DFT results

compound; space group; case; method; remark; result
Mn2Hg5; P4/mbm; (100) surface, 14.6 Å film; PBEsol; -; specific surface energy 0.59 J/m²
tetragonal LaAgCuGe2; I-4m2; (100) surface, t_film = 6.4 Å; LDA; -; work function 4.12 eV
tetragonal In4SbTe3; I4/mmm; -; r2SCAN; -; average volume per atom 29.6 Å³ per atom
Ni4ZnO5; -; (001) film, about 7 Å thick ({110} on the underlying cubic axes); HSE06; not the ground state; largest atomic spin magnetic moment 1.702 μB
monoclinic Ga2SSeTe; Cc; (010) surface, t_film = 6.9 Å; sX-LDA; -; calculated Eg^dir 1.553 eV
tetragonal TiSiC2; P-4m2; -; SOGGA; -; "calculated largest energy gap near the Fermi level 0.352 eV; calculated occupied-unoccupied gap 0.352 eV"
monoclinic ordered Y3Ta0.5Nb0.5O7; C2/m; neutral Y vacancy (site 3 of 3), periodic cell with 44 atoms; r2SCAN+D3(BJ); -; "total magnetization of the cell 3 μB; largest atomic spin magnetic moment 0.819 μB"
cubic RhAuCuZn; F-43m; (110) surface, t_film = 6.4 Å; PET-OMAD-S (machine-learned potential); -; specific surface energy 1.51 J/m²